ωB97M-V//ωB97X-D3(BJ) predicts that dissociative ionization of gaseous Os(OH)3 by electron impact to give Os(OH)2 + OH⁺ + 2 e⁻ (remark: not checked against measurements; includes a large, rough spin-orbit shift; a ground state's spin is unsure) has a 0 K thermochemical limit for the reaction of 16.38 eV.
transition-state theory with Eckart tunneling on CCSD(T)//ωB97X-D3(BJ) gives the gas-phase reaction CH3CH2OH + cyclo[OSiH2OSiH2] → CH3CH2OSiH2OSiH2OH (second reactant: a molecular model of a siloxane ring of two Si; surface modeled: silica) (remark: not checked against measurements) a log10(k∞/cm³ molecule⁻¹ s⁻¹) at 100 °C of -18.3, a log10(k∞/cm³ molecule⁻¹ s⁻¹) at 200 °C of -17.5, a log10(k∞/cm³ molecule⁻¹ s⁻¹) at 300 °C of -17.0 and a log10(k∞/cm³ molecule⁻¹ s⁻¹) at 400 °C of -16.6.
DFT (r2SCAN) gives chromium diffusion via vacancies in scandium trialuminide in #221 (Al-site substitutional–vacancy pair, vacancy also on the Al site) a Q_Bader(Cr), lowest-energy state of -0.18 e, a Cr magnetic moment in the lowest-energy configuration of 3.51 μB, a relaxation volume in the lowest-energy state of 1.1 Å^3, a shortest Cr-Al distance in the lowest-energy state of 2.82 Å and a shortest Cr-Sc distance in the lowest-energy state of 2.89 Å.
RPBE gives MoSi2 in I4/mmm (C11b structure, in shear on (013) along [100], other stresses relaxed) (remark: the same calculation in r2SCAN missed its lab check) a theoretical shear strength at the first true-stress peak of 26.5 GPa.
PBEsol on rescaled r2SCAN geometries predicts that a pair of substitutional titanium (replacing ruthenium) and interstitial carbon atoms in ruthenium in #194 (2.07 Å pair in a 96-site cell, 4 host atoms common to both first shells, C–Ru coordination number 5) (remark: not checked against measurements) has an E_bind (> 0 attractive, < 0 repulsive) of 0.488 eV.
r2SCAN+rVV10 predicts that rutile TiO2 ((100) film strained 25% of the way to the lattice of MoO2, space group Pnnm) (remark: not checked against measurements) has a mean bond distance around Ti of 1.950 Å, a shortest Ti bond length of 1.935 Å, an ECoN(Ti) of 6, a Δr_max(Ti) from the ideal site of 0.00 Å and a Δr_max(O) from the ideal site of 0.03 Å.
r2SCAN+rVV10 predicts that the reaction O-InMe2* + O3 → O-InMe(CH2-OOOH)* (oxidant's insertion; following O-H* + InMe3 → O-InMe2* + CH4; the grafted In is bonded to one O and one OH of the surface) on α-cristobalite SiO2(101) with 4.9 single silanols per nm² (1.63 nm² cell) (remark: not checked against measurements; an electron probably moves on adsorption; one determinant describes ozone poorly; the surface has already gained unpaired spins) has an Ea from the adsorbed state of 1.09 eV and an overall energy barrier (largest rise from any state to a later one) of 1.09 eV.
DFT (r2SCAN) gives polar orthorhombic (space group No. 29) ZrO2 with Ge on 3.12% of cation sites and uncompensated V_O on 1.56% of the O sublattice (no applied stress, one SQS realization with cell contents Zr31GeO63) (remark: not checked against measurements) an arithmetic mean of the Voigt and Reuss bulk moduli of 189 GPa and a shear modulus G (VRH) of 99 GPa.